DFT results

Within PBEsol ΔSCF on r2SCAN+rVV10 geometries, a C atom (in a molecule with no bond to the surface; bonded to 3 H and Si; one of 2 alike) of intact adsorbed SiMe2(NMe2)2 on α-cristobalite SiO$_{2}$(101) slab with single (Q3) silanols at a coverage of 4.9 nm⁻² (adsorbate coverage of 0.61 per nm²) (remark: not checked against measurements) is found to have a ΔBE(C 1s) relative to C bonded to 3 H and 1 Si in Me2Si(NMe2)2(g) of 0.43 eV.